transition-state theory on optB88-vdW//r2SCAN+rVV10 run on pristine Cu(111), bis(2,4-dimethylpentadienyl)ruthenium adsorbed on a full inhibitor layer of butanethiol (bound by BuSH → C4H9S* + ½ H2; 6.1 per nm²), 1.48 nm² cell, gas at 10 Pa (remark: not checked against measurements; with estimated vibrations) finished: log10 of the equilibrium fractional coverage by the intact molecule, ignoring reactions (250 °C) = -10.1
transition-state theory on optB88-vdW//r2SCAN+rVV10 run on amorphous HfO₂ with 6.7×10¹⁴ OH/cm², trimethylindium adsorbed on a full inhibitor layer of (dimethylamino)trimethylsilane (bound by SiMe3(NMe2) + H* → SiC3H9* + C2H7N; 2.5 per nm²), less one molecule per cell,, 1.19 nm² cell, gas at 10 Pa (remark: not checked against measurements; one patch of a glass that a learned potential made; with estimated vibrations) finished: log10 of the equilibrium fractional coverage by the intact molecule, ignoring reactions (250 °C) = -4.2
transition-state theory on optB88-vdW//r2SCAN+rVV10 run on pristine W(110), tris(cyclopentadienyl)lanthanum adsorbed on a full inhibitor layer of aniline (bound by aniline → C6H6N* + ½ H2; 2.7 per nm²), 1.48 nm² cell, gas at 10 Pa (remark: not checked against measurements; with estimated vibrations) finished: log10 of the equilibrium fractional coverage by the intact molecule, ignoring reactions (250 °C) = -1.1
transition-state theory on HSE06-D3(BJ)//r2SCAN+rVV10 run on amorphous SiO₂ with 4.1×10¹⁴ OH/cm², H2O adsorbed on a full inhibitor layer of (dimethylamino)dimethyl(octyl)silane (bound by SiMe2(nOct)(NMe2) + H* → SiC10H23* + C2H7N; 2.8 per nm²), 1.45 nm² cell, gas at 10 Pa (remark: r2SCAN+rVV10 missed its lab check on layers' densities and losses; one patch of a glass that a learned potential made; the reference surface relaxed to a lower form; the slab has a lower form) finished: log10 of the equilibrium fractional coverage by the intact molecule, ignoring reactions (250 °C) = -8.3
transition-state theory on optB88-vdW//r2SCAN+rVV10 run on clean TiN(100), tetrakis(tert-butoxo)hafnium adsorbed, 1.78 nm² cell, gas at 10 Pa (remark: not checked against measurements) finished: log10 of the equilibrium fractional coverage by the intact molecule, ignoring reactions (250 °C) = 0.0
transition-state theory on optB88-vdW//r2SCAN+rVV10 run on amorphous Si3N4 with 4.3 NH2 and 4.3 NH per nm², tricarbonyl(trimethylenemethane)ruthenium adsorbed on a full inhibitor layer of 1,2-ethanedithiol (bound by ethanedithiol + NH2* → C2H5S2* + NH3; 3.4 per nm²), less one molecule per cell,, 1.16 nm² cell, gas at 10 Pa (remark: not checked against measurements; one patch of a glass that a learned potential made; the reference layer relaxed to a lower form; the slab has a lower form; with estimated vibrations) finished: log10 of the equilibrium fractional coverage by the intact molecule, ignoring reactions (250 °C) = -5.1
transition-state theory on HSE06-D3(BJ)//r2SCAN+rVV10 run on silicon (100)-(2×1) surface in which every dimer carries one OH group and one hydrogen atom (OH always on the same side of the row), MoCl5 adsorbed, 1.18 nm² cell, gas at 10 Pa (remark: not checked against measurements; a lower, reacted state exists; includes a surface proton's move) finished: log10 of the equilibrium fractional coverage by the intact molecule, ignoring reactions (250 °C) = 0.0
transition-state theory on rev-vdW-DF2//r2SCAN+rVV10 run on pristine Ru(0001), bis(hexafluoroacetylacetonato)copper adsorbed on a full inhibitor layer of aniline (bound by aniline → C6H6N* + ½ H2; 1.9 per nm²), less one molecule per cell,, 1.57 nm² cell, gas at 10 Pa (remark: not checked against measurements; with estimated vibrations) finished: log10 of the equilibrium fractional coverage by the intact molecule, ignoring reactions (250 °C) = 0.0